Computed values

CuNb$_{2}$S$_{5}$O (P1, no. 1), +4.5% uniaxial deformation along [010]
functional: HSE06
theoretical band gap: 0.00 eV

BaAl2C2 (P-3m1)
functional: LDA
density of states within about 0.2 eV of the Fermi level: 0.334 states/eV per atom